{"compound": "melilite-type Ba₂ZnGe₂OS₆", "method": "an optimally tuned hybrid (PBE-based)", "tuned share of exact exchange at short range [%]": 34.1, "spread of the Wannier function that it's tuned on [Å²]": 2.28}
{"compound": "Sr₃CaHf₄O₁₂", "space_group": "Pm, no. 6", "method": "an optimally tuned hybrid (PBE-based)", "tuned share of exact exchange at short range [%]": 27.2, "spread of the Wannier function that it's tuned on [Å²]": 1.25}
{"compound": "AgHg2AlTe4", "space_group": "I-42m", "method": "an optimally tuned hybrid (PBE-based)", "tuned share of exact exchange at short range [%]": 30.7, "spread of the Wannier function that it's tuned on [Å²]": 4.24}
{"compound": "Zn₃Te₂Se", "space_group": "Cc, no. 9", "method": "an optimally tuned hybrid (PBE-based)", "tuned share of exact exchange at short range [%]": 35.2, "spread of the Wannier function that it's tuned on [Å²]": 3.45}
{"compound": "Rb₂Sn₂(NH₃)", "space_group": "P2₁/c, no. 14", "method": "an optimally tuned hybrid (PBE-based)", "tuned share of exact exchange at short range [%]": 33.8, "spread of the Wannier function that it's tuned on [Å²]": 6.91}
{"compound": "orthorhombic magnesium germanium nitride", "method": "an optimally tuned hybrid (PBE-based)", "tuned share of exact exchange at short range [%]": 24.5, "spread of the Wannier function that it's tuned on [Å²]": 1.35}
{"compound": "AgH₇C₅O₂", "space_group": "P2₁/c, no. 14", "method": "an optimally tuned hybrid (PBE-based)", "tuned share of exact exchange at short range [%]": 34.0, "spread of the Wannier function that it's tuned on [Å²]": 1.74}
{"compound": "Mg₂CdZn₂Se₅", "space_group": "Imm2, no. 44", "method": "an optimally tuned hybrid (PBE-based)", "tuned share of exact exchange at short range [%]": 36.0, "spread of the Wannier function that it's tuned on [Å²]": 2.65}
{"compound": "Al₂BiAs", "space_group": "I-42d, no. 122", "method": "an optimally tuned hybrid (PBE-based)", "tuned share of exact exchange at short range [%]": 29.7, "spread of the Wannier function that it's tuned on [Å²]": 4.12}
{"compound": "Ba₂ZnAs₂", "space_group": "Ibam, no. 72", "method": "an optimally tuned hybrid (PBE-based)", "tuned share of exact exchange at short range [%]": 24.8, "spread of the Wannier function that it's tuned on [Å²]": 4.38}
{"compound": "TiNbSbO₆", "space_group": "P-1, no. 2", "method": "an optimally tuned hybrid (PBE-based)", "tuned share of exact exchange at short range [%]": 21.1, "spread of the Wannier function that it's tuned on [Å²]": 1.13}
{"compound": "chalcopyrite magnesium silicon arsenide", "method": "an optimally tuned hybrid (PBE-based)", "tuned share of exact exchange at short range [%]": 28.8, "spread of the Wannier function that it's tuned on [Å²]": 3.30}
{"compound": "ordered In₀.₇₅Ga₀.₂₅P", "space_group": "P-43m, no. 215", "method": "an optimally tuned hybrid (PBE-based)", "tuned share of exact exchange at short range [%]": 21.8, "spread of the Wannier function that it's tuned on [Å²]": 3.61}
{"compound": "CuGe₂P₃", "space_group": "Cc, no. 9", "method": "an optimally tuned hybrid (PBE-based)", "tuned share of exact exchange at short range [%]": 18.6, "spread of the Wannier function that it's tuned on [Å²]": 3.49}
{"compound": "zinc telluride (ZnTe)", "space_group": "F-43m, no. 216", "method": "an optimally tuned hybrid (PBE-based)", "tuned share of exact exchange at short range [%]": 31.1, "spread of the Wannier function that it's tuned on [Å²]": 3.74}
{"compound": "Cs₃ReN₃", "space_group": "P2₁/c, no. 14", "method": "an optimally tuned hybrid (PBE-based)", "tuned share of exact exchange at short range [%]": 19.7, "spread of the Wannier function that it's tuned on [Å²]": 6.04}
{"compound": "RbSbSe₂", "space_group": "P-1, no. 2", "method": "an optimally tuned hybrid (PBE-based)", "tuned share of exact exchange at short range [%]": 31.7, "spread of the Wannier function that it's tuned on [Å²]": 2.55}
{"compound": "Mg₃MoO₆", "space_group": "R3, no. 146", "method": "an optimally tuned hybrid (PBE-based)", "tuned share of exact exchange at short range [%]": 26.3, "spread of the Wannier function that it's tuned on [Å²]": 1.03}
{"compound": "BiSc₃Nb₄(PO₄)₈(SO₄)₄", "space_group": "P1, no. 1", "method": "an optimally tuned hybrid (PBE-based)", "tuned share of exact exchange at short range [%]": 34.0, "spread of the Wannier function that it's tuned on [Å²]": 0.88}
{"compound": "Cd₂Zn₂TeSe₃", "space_group": "C2, no. 5", "method": "an optimally tuned hybrid (PBE-based)", "tuned share of exact exchange at short range [%]": 33.5, "spread of the Wannier function that it's tuned on [Å²]": 2.96}
{"compound": "NaBiTe₂", "space_group": "R-3m, no. 166", "method": "an optimally tuned hybrid (PBE-based)", "tuned share of exact exchange at short range [%]": 23.4, "spread of the Wannier function that it's tuned on [Å²]": 4.47}
{"compound": "SbSiTe₃", "space_group": "P-31m, no. 162", "method": "an optimally tuned hybrid (PBE-based)", "tuned share of exact exchange at short range [%]": 19.8, "spread of the Wannier function that it's tuned on [Å²]": 5.22}
{"compound": "orthorhombic Sr2Si", "space_group": "Pnma", "method": "an optimally tuned hybrid (PBE-based)", "tuned share of exact exchange at short range [%]": 11.7, "spread of the Wannier function that it's tuned on [Å²]": 5.26}
{"compound": "Li₇O₂Br₂Cl", "space_group": "I4/mmm, no. 139", "method": "an optimally tuned hybrid (PBE-based)", "tuned share of exact exchange at short range [%]": 34.0, "spread of the Wannier function that it's tuned on [Å²]": 0.97}
{"compound": "silver(I) molybdate (Ag₂MoO₄)", "space_group": "Fd-3m, no. 227", "method": "an optimally tuned hybrid (PBE-based)", "tuned share of exact exchange at short range [%]": 40.2, "spread of the Wannier function that it's tuned on [Å²]": 0.76}
{"compound": "CdAlSbTe", "space_group": "R3m", "method": "an optimally tuned hybrid (PBE-based)", "tuned share of exact exchange at short range [%]": 29.0, "spread of the Wannier function that it's tuned on [Å²]": 4.02}
{"compound": "chalcopyrite lithium gallium ditelluride", "space_group": "I-42d, no. 122", "method": "an optimally tuned hybrid (PBE-based)", "tuned share of exact exchange at short range [%]": 35.0, "spread of the Wannier function that it's tuned on [Å²]": 2.89}
{"compound": "ordered Ba₀.₅Sr₀.₅O", "space_group": "R-3m, no. 166", "method": "an optimally tuned hybrid (PBE-based)", "tuned share of exact exchange at short range [%]": 24.8, "spread of the Wannier function that it's tuned on [Å²]": 1.50}
{"compound": "Ga₂Si₂O₇", "space_group": "P2₁/c, no. 14", "method": "an optimally tuned hybrid (PBE-based)", "tuned share of exact exchange at short range [%]": 34.0, "spread of the Wannier function that it's tuned on [Å²]": 0.87}
{"compound": "ordered Hf₀.₅Ti₀.₅O₂", "space_group": "P-1, no. 2", "method": "an optimally tuned hybrid (PBE-based)", "tuned share of exact exchange at short range [%]": 23.2, "spread of the Wannier function that it's tuned on [Å²]": 1.08}
{"compound": "Cu₂ZnSiSe₂S₂", "space_group": "C2, no. 5", "method": "an optimally tuned hybrid (PBE-based)", "tuned share of exact exchange at short range [%]": 27.6, "spread of the Wannier function that it's tuned on [Å²]": 0.66}
{"compound": "Bi2MoO6", "space_group": "Cmce", "method": "an optimally tuned hybrid (PBE-based)", "tuned share of exact exchange at short range [%]": 14.3, "spread of the Wannier function that it's tuned on [Å²]": 1.66}